compound  symmetry  method  result
Co$_3$Li$_5$O$_8$  C2/m, monoclinic  r²SCAN+U  shortest Co–O distance 1.85 Å; shortest Li–O distance 1.98 Å
Ni$_7$Hf$_2$  C2/m, monoclinic  DFT-r2SCAN  smallest nickel–nickel separation d$_{min}$ 2.31 Å; shortest Hf–Ni distance 2.68 Å
Ba$_8$SbAs$_3$Br$_4$  R$\bar{3}$m, rhombohedral  r²SCAN+rVV10  shortest Ba–As distance 3.25 Å; shortest Ba–Sb distance 3.35 Å; shortest Ba–Br distance 3.45 Å
Th$_4$Ge$_3$N$_2$  C2/m, monoclinic  DFT-r2SCAN  shortest Th–N distance 2.20 Å; smallest germanium–germanium separation d$_{min}$ 2.56 Å; shortest Th–Ge distance 2.97 Å
TaRh$_2$Ge  I4/mmm, tetragonal  DFT-r2SCAN  shortest Rh–Ge distance 2.74 Å; shortest Rh–Ta distance 2.74 Å
Y7SbP5  Cmcm  r²SCAN+rVV10  shortest Y–P distance 2.69 Å; shortest Y–Sb distance 3.05 Å
Pt$_4$Rh$_4$Ti  Cm, monoclinic  DFT-r2SCAN  smallest rhodium–rhodium separation d$_{min}$ 2.67 Å; shortest Rh–Pt distance 2.69 Å; shortest Ti–Rh distance 2.69 Å; smallest platinum–platinum separation d$_{min}$ 2.71 Å
Ga8Al  I4/mmm  DFT-r2SCAN  smallest aluminum–aluminum separation d$_{min}$ 2.76 Å; smallest gallium–gallium separation d$_{min}$ 2.76 Å
κ-FeMo$_4$Hf$_9$  -  DFT-r2SCAN  shortest Hf–Fe distance 2.54 Å; smallest molybdenum–molybdenum separation d$_{min}$ 2.68 Å; shortest Hf–Mo distance 2.90 Å
La5SbP4  C2/m  r²SCAN+rVV10  shortest La–P distance 2.99 Å; shortest La–Sb distance 3.17 Å
tetragonal YMnPt6  P4/mmm, tetragonal  DFT-r2SCAN  shortest Mn–Pt distance 2.76 Å; smallest platinum–platinum separation d$_{min}$ 2.76 Å; shortest Y–Pt distance 2.84 Å
Tl$_2$NaRb$_3$Cl$_6$  C2/m, monoclinic  r²SCAN+rVV10  shortest Na–Cl distance 2.92 Å; shortest Tl–Cl distance 3.17 Å; shortest Rb–Cl distance 3.19 Å
Zn$_5$Sm  P6/mmm, hexagonal  DFT-r2SCAN  smallest zinc–zinc separation d$_{min}$ 2.58 Å; shortest Sm–Zn distance 3.07 Å
CdY$_2$PbO$_6$  R3, rhombohedral  DFT-r2SCAN  shortest Pb–O distance 2.15 Å; shortest Y–O distance 2.22 Å; shortest Cd–O distance 2.24 Å
C$_{12}$H$_{20}$Si$_2$  C222$_1$, orthorhombic  r²SCAN+rVV10  shortest C–H distance 1.09 Å; smallest carbon–carbon separation d$_{min}$ 1.21 Å; shortest Si–C distance 1.87 Å
TaCaB$_4$  P6/mmm, hexagonal  DFT-r2SCAN  smallest boron–boron separation d$_{min}$ 1.79 Å; shortest Ta–B distance 2.44 Å; shortest Ca–B distance 2.74 Å
Au$_2$NiBa$_6$  Pnnm, orthorhombic  DFT-r2SCAN  shortest Ba–Ni distance 3.11 Å; shortest Ba–Au distance 3.28 Å
PaHgLiCl$_6$  P$\bar{3}$1c, trigonal  r²SCAN+rVV10  shortest Li–Cl distance 2.56 Å; shortest Pa–Cl distance 2.56 Å; shortest Hg–Cl distance 3.55 Å
Tc$_2$NiLiO$_8$  P$\bar{3}$m1, trigonal  r²SCAN+U  shortest Tc–O distance 1.69 Å; shortest Ni–O distance 2.08 Å; shortest Li–O distance 2.11 Å
TiTaAlN  P-6m2  DFT-r2SCAN  shortest Ti–N distance 2.08 Å; shortest Ta–N distance 2.18 Å; shortest Ti–Al distance 2.81 Å; shortest Ta–Al distance 2.83 Å
InMgY$_6$  Pm$\bar{3}$, cubic  DFT-r2SCAN  smallest yttrium–yttrium separation d$_{min}$ 3.04 Å; shortest Y–In distance 3.45 Å; shortest Y–Mg distance 3.48 Å
LaZnSi  P63/mmc  DFT-r2SCAN  shortest Zn–Si distance 2.43 Å; shortest La–Zn distance 3.28 Å
AgSn4(PO4)6  P-1  DFT-r2SCAN  shortest P–O distance 1.52 Å; shortest Sn–O distance 2.00 Å; shortest Ag–O distance 2.27 Å
Cu2GaSnTe4  I-42m  r²SCAN+rVV10  shortest Cu–Te distance 2.57 Å; shortest Ga–Te distance 2.63 Å; shortest Sn–Te distance 2.93 Å
TiSc$_3$Ag$_3$Se$_8$  R$\bar{3}$m, rhombohedral  DFT-r2SCAN  shortest Ti–Se distance 2.61 Å; shortest Sc–Se distance 2.71 Å; shortest Ag–Se distance 2.86 Å
VRhIr  Cmcm  DFT-r2SCAN  shortest V–Rh distance 2.61 Å; shortest V–Ir distance 2.66 Å
Ga$_2$Cu$_9$Y  I4$_1$/amd, tetragonal  DFT-r2SCAN  smallest copper–copper separation d$_{min}$ 2.44 Å; shortest Cu–Ga distance 2.46 Å; shortest Y–Cu distance 3.13 Å
RuTa$_8$  I4/mmm, tetragonal  DFT-r2SCAN  shortest Ta–Ru distance 2.79 Å; smallest tantalum–tantalum separation d$_{min}$ 2.83 Å
InAu$_6$Ba$_{12}$  Im$\bar{3}$, cubic  DFT-r2SCAN  smallest gold–gold separation d$_{min}$ 2.92 Å; shortest Ba–Au distance 3.23 Å; shortest Ba–In distance 4.07 Å
Rb4Cd3Br10  I4/mmm  r²SCAN+rVV10  shortest Cd–Br distance 2.68 Å; shortest Rb–Br distance 3.38 Å
Ru$_3$Ti$_2$Y  P4/mmm, tetragonal  DFT-r2SCAN  shortest Ti–Ru distance 2.63 Å; shortest Y–Ru distance 2.93 Å
IrPtSr$_2$N$_2$  Pmmm, orthorhombic  DFT-r2SCAN  shortest Ir–N distance 1.88 Å; shortest Pt–N distance 1.91 Å; shortest Sr–N distance 2.72 Å